Computed values

When the (110) face of intermetallic Ti4Ru5Ga (P4/mmm, No. 123) (6.5 Å slab) is calculated with HSE12s, the calculated bandgap energy is 0.00 eV. When the (11-20) face of intermetallic GaAl5 (P-6m2, No. 187) (4.3 Å slab) is calculated with MS0, the calculated bandgap energy is 0.00 eV. When Pd4CuIn3 (P4/mmm) is calculated with OFR2, the calculated bandgap energy is 0.00 eV. We ran HSE06 hybrid DFT on the (100) surface of Sr5Ga2 (C2/c) (9.0 Å film) and found that its calculated bandgap energy is 0.00 eV. When V2CS2 (P-3m1, No. 164) is calculated with HSE06+D3(BJ), the calculated bandgap energy is 0.00 eV. When AgCd2AlSe4 (silver cadmium aluminum selenide) (I-42m, No. 121) is calculated with DFT (PBEsol), the calculated bandgap energy is 0.71 eV. We ran r2SCAN meta-GGA on the (100) face of CaMnRhP2 (calcium manganese rhodium phosphide) (I-4m2, No. 119) (5.9 Å slab) and found that its calculated bandgap energy is 0.00 eV. When TiCa2GeO6 (I4/m, No. 87) is calculated with mTASK, the calculated bandgap energy is 4.13 eV. When V2Ru3Ge2 (vanadium ruthenium germanide) (R3m, No. 160) is calculated with HISS, the calculated bandgap energy is 1.18 eV. When intermetallic MgScZrIr (F-43m, No. 216) is calculated with optB86b-vdW, the calculated bandgap energy is 0.00 eV. When HfZrSe6 (hafnium zirconium selenide) (P-1, No. 2) is calculated with r²SCAN+D3(BJ), the calculated bandgap energy is 0.58 eV. When Mg2AgInS4 (Fmm2) is calculated with evGW0@r²SCAN, the calculated bandgap energy is 3.17 eV.